Compound; Case; Method; Wiberg bond order from Ge to the ligand's alcohol O; Minimum Ge–OH Wiberg bond order; Highest Wiberg bond index (WBI) between Ge and a hydroxide ligand
[Ge(C4H5O5)(OH)3] dissolved in water; "tetrahedral, singlet, ligand bound by 1 alcohol O, protonated at carboxyl O ×2; ligand, in any protonation state: L-malate"; ωB97M-V/SMD//B3LYP-D4 with no outer waters; 0.71; 0.75; 0.78